tetragonal Sc4Pd4SnPb (space group P4/m) | LDA (remark: doubtful: it includes the strain energy of another functional's geometry) | Sc2Pd2Sn–Sc2Pd2Pb mixing energy (P4/mbm endmembers as reference) -0.473 meV/atom